Calculated properties

Calculations on SF6 on the bare Cu2O(111) surface (coverage 0.81 per nm², intact) with rev-vdW-DF2//r2SCAN+rVV10 (remark: not checked against measurements; at best metastable, as a reacted form is lower in r2SCAN+rVV10) yield an E_ads (negative for stable adsorption) of -0.19 eV. Calculations on a shorted capacitor of wurtzite Al0.67Sc0.33N (0001) between Ru(0001) electrodes (8 cation planes thick, ordered alloy with zigzag chains of the rarer cation, hcp Ru strained to fit the film, abrupt single-domain model, with 1 N added for each outermost cation at its top interface, polarized toward the top interface) with TASK on r2SCAN+rVV10 geometries (remark: not checked against measurements) yield a change in the top electron barrier on going from the stoichiometric to the off-stoichiometric interface of 0.29 eV. Calculations on CH2 on the (0001) surface of ruthenium precovered with 2.0 CH2CHCHCH2 species per nm² (1.02 nm² cell) with rev-vdW-DF2 (remark: this method missed its lab check on clean surfaces) yield a ΔE_form (ref. CH4(g) and H2(g)) of 0.55 eV and a shift in adsorption energy vs. the clean surface (positive if weaker) of 0.14 eV. With GGA-PBEsol, we obtain for the band of the antisymmetric C-H stretch of CH3 bonded to N (the higher in wavenumber of 2 such; 3 modes per cell) at the reacting site after the step O-H* + Hf(NMe2)4 → O-Hf(NMe2)3* + HNMe2 on Si0.5Ge0.5(100) with OH at each dimer's Si site and H at its Ge site, arranged on alternate sides of the dimer row (1.2 nm² cell) (remark: not checked against measurements; one random arrangement of the alloy; the product may have lower forms; rough, from few k-points) an infrared intensity per cell, sum of the two in-plane polarizations of 53 km/mol. With optB86b-vdW on r2SCAN geometries, we obtain for interstitial Ir in Ta2C (P-3m1) (remark: not checked against measurements) an Ir defect formation energy (reference: elemental bulk Ir) of 5.10 eV. With r²SCAN, we obtain for a Zn atom (bonded to 4 O; 2.40 Å from the defect) at interstitial H (charge +1; as a hydroxyl; nearest metals Zn at 2.3 Å, Zn at 2.4 Å, Ga at 2.8 Å, Zn at 3.1 Å and Ga at 3.2 Å) in amorphous In-Ga-Zn oxide (In:Ga:Zn = 1:1:2) (remark: such values missed their lab check; a learned potential made the glass) a nuclear quadrupole coupling constant C_Q of ⁶⁷Zn of 26.8 MHz and a η (EFG) of 0.62. Calculations on the third transition state in the aqueous cleavage of the Si-Si bond of Si(OH)2-Si on an edge of a ten-atom cage cut from silicon and capped with H, as on a (100) face (a cluster model of silicon) by HF2⁻ with NH4⁺ (3 further explicit waters, etchant at 1 mol/L, its parts already together, associative path; at this point: 3 H transfers) with B3LYP-D4/C-PCM yield a Si–Si(leaving group) distance of 4.210 Å and a magnitude of the imaginary frequency ν‡ of 852 cm-1. With HSE06 on r2SCAN geometries, we obtain for the 102 O atoms in In-Ga-Zn oxide (amorphous, 1:4:1 metal atomic ratio) (defect-free, quenched sample 7) (remark: such values missed their lab check; a learned potential made the glass) a mean absolute C_Q(¹⁷O) (all sites) of 4.46 MHz, a mean absolute ¹⁷O quadrupolar coupling constant C_Q over the 3 sites coordinated by 2 metal atoms of 5.74 MHz, a mean absolute ¹⁷O quadrupolar coupling constant C_Q over the 67 sites coordinated by 3 metal atoms of 5.25 MHz and a mean absolute ¹⁷O quadrupolar coupling constant C_Q over the 32 sites coordinated by 4 metal atoms of 2.69 MHz. Calculations on gaseous Cu(acac)2 (name: bis(acetylacetonato)copper) with binary-encounter-Bethe (BEB) theory on G0W0 levels//ωB97X-D3(BJ) (remark: not checked against measurements) yield a Maxwell-averaged electron ionisation rate coefficient ⟨σv⟩ at Te = 2 eV of 9.1e-16 m³/s, a Maxwell-averaged electron ionisation rate coefficient ⟨σv⟩ at Te = 3 eV of 6.7e-15 m³/s, a Maxwell-averaged electron ionisation rate coefficient ⟨σv⟩ at Te = 5 eV of 4.2e-14 m³/s and a Maxwell-averaged electron ionisation rate coefficient ⟨σv⟩ at Te = 10 eV of 2.2e-13 m³/s. With LAK on r2SCAN geometries, we obtain for an In atom (with a share of the trapped electrons; neighbours O at 2.06, 2.09 and 2.31 Å; nearest metal Zn at 2.56 Å; 3.11 Å from the defect) at interstitial H (charge -1; as a hydroxyl; nearest metals Zn at 2.5 Å, Zn at 2.7 Å, In at 2.8 Å, Zn at 2.8 Å and In at 3.1 Å) in amorphous In-Zn-O with In:Zn = 1:2 (remark: such values missed their lab check, which had only other elements; a learned potential made the glass; it may ionize in a larger cell; metals trap two of the electrons, and in HSE06 such forms are almost never as stable as charge +1; includes a lasting rearrangement of the glass) a ¹¹⁵In quadrupolar coupling constant C_Q of -428 MHz and a η (EFG) of 0.65. With HSE06-D3(BJ)//r2SCAN+rVV10, we obtain for the etch step (*Ge)SiF3 + H2O(g) → *GeH + SiF3(OH)(g) (H2O breaking the last Si-Ge back bond) on Ge(111), with one H on each top Ge atom (1.25 nm² cell) (remark: its k-points omit Γ, so the gap may be too wide) a lowest unoccupied energy level of the slab relative to vacuum after the reaction step and removal of any gaseous product of -3.05 eV. With DD-PBE0 on HSE06 geometries, we obtain for Mg on Zr's site next to Nb on Zr's site in monoclinic ZrO2 (P21/c) (charge -2, spin 1/2, about C1 symmetry, nucleus: Zr with 7 O at 2.06 to 2.28 Å, 3.44 Å from the atom with the most spin) (remark: hardly checked against measurements for such a metal; the isotropic part lacks core polarization) a b(⁹¹Zr) (axial hf coupling, A∥ = a + 2b) of 0.52 MHz. With ωB97M-V//ωB97X-D3(BJ), we obtain for gaseous As(NEt2)2(OH) (name: bis(diethylamino)(hydroxy)arsine) (remark: not checked against measurements; the ion is at best metastable) an electron affinity (adiabatic) of -0.60 eV and a VDE of the anion of 1.47 eV. Calculations on an O atom (bonded to 2 In and 2 Ga at 1.96 to 2.42 Å) in amorphous In-Ga oxide (In:Ga = 1:2) (defect-free, quenched sample 8) with HSE06 on r2SCAN geometries (remark: such values missed their lab check; a learned potential made the glass) yield a C_Q(¹⁷O) of 3.11 MHz. Calculations on an O atom (of a hydroxyl; neighbours Ga at 1.93 Å (which has 4 O), Ga at 1.95 Å (4 O); H at 0.973 Å; 0.97 Å from the defect) at an O vacancy with two H 3.4 and 5.8 Å away (charge +2; as one H on metal and a hydroxyl; the missing O was bonded to 2 Ga and 1 Zn; the metals nearest to the vacant site are Ga at 1.7 Å, Ga at 2.0 Å, Zn at 2.2 Å, Ga at 3.3 Å and Zn at 3.4 Å) in amorphous Ga-Zn oxide (Ga:Zn = 2:1) with HSE06 ΔSCF on r2SCAN geometries (remark: a learned potential made the glass; includes a lasting rearrangement of the glass; without the cell's charged background, about 0.2 eV higher per unit of positive charge) yield an O 1s core-level binding energy shift relative to the O average in the defect-free film of 2.22 eV. Calculations on a bilayer of HfSSe (Se-Hf-S from the bottom) on GaSe in AbbA AcB stacking (sites lettered from the bottom, anions in capitals, strained to a common lattice) with HSE06-D3(BJ) on r2SCAN+rVV10 geometries (remark: not checked against measurements; sensitive to the layer spacing, which this method didn't relax) yield a stacking energy relative to AbbA BaC of 98.72 meV per unit cell. With PW6B95-D3(BJ)//ωB97X-D3(BJ), we obtain for the gas-phase protonolysis of MeCpPtMe3 by CH3CH2OH, giving Pt(CH3CH2O)(CH3)3 and MeCpH (MeCpH: 1-methylcyclopentadiene) (remark: the same calculation in ωB97M-V missed its lab check on transition metals' reaction enthalpies) an enthalpy change of the reaction at 298 K of 146.2 kJ/mol. Calculations on an O atom (bonded to 1 Si at 1.61 Å, 1 Zr at 2.17 Å and 1 Hf at 2.49 Å; 2.9 Å from the defect's centre; 0.2 Å into the amorphous SiO2 from the interface) at an O vacancy with added Cl (charge 0; spin moment 1 μB; 0.6 Å into the orthorhombic Hf0.5Zr0.5O2 from the interface) in a stack of orthorhombic Hf0.5Zr0.5O2(100) film on an amorphous SiO2 substrate with PBEsol ΔSCF on HSE06 geometries (remark: atoms' shifts narrowly missed their lab check; one small model of the interface; the alloy is an ordered stand-in; the mean of any spin-split line; includes this model's interface dipole) yield a ΔEB(O 1s) relative to the mean defect-free o-Hf0.5Zr0.5O2 line of 0.46 eV. Calculations on magnesium substituting for gallium near the interface of amorphous HfO2 on amorphous InGa3Zn2O8 (0.5 Å into the amorphous InGa3Zn2O8 from interface 2, at a site bonded to 4 O) with HISS (remark: one site in one model; involves a charge at which the stack's own anions bond to each other; the same calculation in HSE06 missed its lab check) yield an Et − Ev (+1/-1), a-InGa3Zn2O8 of 1.95 eV. Calculations on the (N_P + S_P) complex in 3C-gallium phosphide (charge 0, spin 1/2, about Cs symmetry, nucleus: Ga with 3 P at 2.34 to 2.35 Å and 1 S at 2.40 Å, 4.31 Å from the atom with the most spin) with DD-PBE0 on HSE06 geometries (remark: this charge is never the stable one; the isotropic part lacks core polarization) yield a Fermi contact term for ⁶⁹Ga of 199 MHz and an anisotropic part (A∥ − a_iso)/2 of the ⁶⁹Ga hyperfine interaction of 7.32 MHz. Calculations on a vacancy of Te in ZnTe (F-43m) (in its lowest form at each charge) with HSE (remark: not checked against measurements) yield a ΔEf (q = +2, EF = E_VBM) at a hydrostatic volume change ΔV/V0 = -1.5% of 140 meV, a ΔEf (q = +2, EF = E_VBM) at a hydrostatic volume change ΔV/V0 = +1.5% of -141 meV, a formation energy relative to the unstrained crystal at -2% biaxial strain in the (001) plane, most stable orientation, defect charge +2, Fermi energy at the valence band edge of 268 meV, a formation energy relative to the unstrained crystal at +2% biaxial strain in the (001) plane, most stable orientation, defect charge +2, Fermi energy at the valence band edge of 0 meV, a change in defect formation energy at -1% strain under uniaxial stress along [110] for charge state +2, most favorable orientation, Fermi level at the VBM of 136 meV and a change in defect formation energy at +1% strain under uniaxial stress along [110] for charge state +2, most favorable orientation, Fermi level at the VBM of 4 meV. With r²SCAN, we obtain for cleavage through a sheet of Ir on Rh sites in the (111) plane of Rh (Fm-3m) (4.0 Ir per nm² or 1 per 4 primitive cells of the plane, neutral cell, cut between atomic planes 2.19 Å apart) (remark: not checked against measurements) a relaxed work of separation W_sep (both surfaces combined) of 4.62 J/m^2. Calculations on an H atom (neighbours Zn at 1.59 Å (which has 3 O), Zn at 1.88 Å (4 O); nearest O at 2.40 and 2.59 Å) at an O vacancy with one H 3.9 Å away (charge -1; as H on metal; the missing O was bonded to 1 In and 3 Zn; the metals nearest to the vacant site are Zn at 1.5 Å, Zn at 1.7 Å, Zn at 1.8 Å, Zn at 2.6 Å and Zn at 2.9 Å) in amorphous In-Zn oxide (In:Zn = 1:3) with LAK on r2SCAN geometries (remark: such values missed their lab check, which had only other elements; a learned potential made the glass; metals trap two of the electrons, and in HSE06 such forms are almost never as stable as charge +1) yield a ²H quadrupole coupling C_Q (eQV_zz/h) of 0.081 MHz and a η (EFG) of 0.07. Calculations on an In atom (bonded to 6 O at 2.16 to 2.36 Å) in In-Ga-Zn oxide (amorphous, 2:1:1 metal atomic ratio) (defect-free, quenched sample 8) with HSE06 on r2SCAN geometries (remark: such values missed their lab check, which had only other elements; a learned potential made the glass) yield a ¹¹⁵In quadrupolar coupling constant C_Q of -178 MHz.